crystal; symmetry; theory; result
PZT 50/50; I4mm; r²SCAN; "conduction band edge slope dE_c/dT at 300 K with fixed lattice parameters -0.01 meV/K; zero-point renormalization of the conduction band minimum at fixed lattice parameters -157 meV; conduction band edge shift at 300 K (fixed lattice) -147 meV"
GaAlSb2; R3m; r²SCAN; "conduction band edge slope dE_c/dT at 300 K with fixed lattice parameters -0.11 meV/K; zero-point renormalization of the conduction band minimum at fixed lattice parameters -10 meV; conduction band edge shift at 300 K (fixed lattice) -37 meV"
Sc₂TeSe₂; Immm; r²SCAN; "temperature derivative of the valence band maximum energy at 300 K without thermal expansion 0.03 meV/K; shift of the valence band top due to zero-point vibrations in a fixed cell 17 meV; electron–phonon renormalisation of the valence band maximum at 300 K with fixed lattice parameters 23 meV"
cadmium telluride; P6₄22; r²SCAN; "conduction band edge slope dE_c/dT at 300 K with fixed lattice parameters -0.05 meV/K; zero-point renormalization of the conduction band minimum at fixed lattice parameters -14 meV; conduction band edge shift at 300 K (fixed lattice) -26 meV"
LiSr₃TaO₆; R3̄c; r²SCAN; "temperature derivative of the valence band maximum energy at 300 K without thermal expansion 0.39 meV/K; shift of the valence band top due to zero-point vibrations in a fixed cell 325 meV; electron–phonon renormalisation of the valence band maximum at 300 K with fixed lattice parameters 381 meV"
2H-YCuO₂; P6₃/mmc; r²SCAN; "conduction band edge slope dE_c/dT at 300 K with fixed lattice parameters -0.41 meV/K; zero-point renormalization of the conduction band minimum at fixed lattice parameters -132 meV; conduction band edge shift at 300 K (fixed lattice) -214 meV"
strontium trisulfide; P4̄2₁m; r²SCAN; "temperature derivative of the valence band maximum energy at 300 K without thermal expansion 0.39 meV/K; shift of the valence band top due to zero-point vibrations in a fixed cell 97 meV; electron–phonon renormalisation of the valence band maximum at 300 K with fixed lattice parameters 176 meV"
MgZnO₂; Pmc2₁; r²SCAN; "conduction band edge slope dE_c/dT at 300 K with fixed lattice parameters -0.21 meV/K; zero-point renormalization of the conduction band minimum at fixed lattice parameters -122 meV; conduction band edge shift at 300 K (fixed lattice) -158 meV"
Ba₃SbP; P2₁/c; r²SCAN; "temperature derivative of the valence band maximum energy at 300 K without thermal expansion 0.40 meV/K; shift of the valence band top due to zero-point vibrations in a fixed cell 83 meV; electron–phonon renormalisation of the valence band maximum at 300 K with fixed lattice parameters 168 meV"
SrGa2Se4; Cccm; r²SCAN; "conduction band edge slope dE_c/dT at 300 K with fixed lattice parameters -0.19 meV/K; zero-point renormalization of the conduction band minimum at fixed lattice parameters -42 meV; conduction band edge shift at 300 K (fixed lattice) -81 meV"
strontium thiocyanate; C2/c; r²SCAN; "conduction band edge slope dE_c/dT at 300 K with fixed lattice parameters -0.77 meV/K; zero-point renormalization of the conduction band minimum at fixed lattice parameters -233 meV; conduction band edge shift at 300 K (fixed lattice) -391 meV"
bismuth oxyselenide; I4/mmm; r²SCAN; "temperature derivative of the valence band maximum energy at 300 K without thermal expansion 0.08 meV/K; shift of the valence band top due to zero-point vibrations in a fixed cell 73 meV; electron–phonon renormalisation of the valence band maximum at 300 K with fixed lattice parameters 78 meV"
chalcopyrite-ordered InGaAs₂; -; r²SCAN; "conduction band edge slope dE_c/dT at 300 K with fixed lattice parameters -0.06 meV/K; zero-point renormalization of the conduction band minimum at fixed lattice parameters -8 meV; conduction band edge shift at 300 K (fixed lattice) -22 meV"
NdTm₃S₆; P2₁/m; r²SCAN; "conduction band edge slope dE_c/dT at 300 K with fixed lattice parameters -0.11 meV/K; zero-point renormalization of the conduction band minimum at fixed lattice parameters -51 meV; conduction band edge shift at 300 K (fixed lattice) -70 meV"
MgZn₂Te₃; Cc; r²SCAN; "conduction band edge slope dE_c/dT at 300 K with fixed lattice parameters -0.23 meV/K; zero-point renormalization of the conduction band minimum at fixed lattice parameters -26 meV; conduction band edge shift at 300 K (fixed lattice) -83 meV"
Mg₂CdSeS₂; Cmc2₁; r²SCAN; "temperature derivative of the valence band maximum energy at 300 K without thermal expansion 0.52 meV/K; shift of the valence band top due to zero-point vibrations in a fixed cell 95 meV; electron–phonon renormalisation of the valence band maximum at 300 K with fixed lattice parameters 200 meV"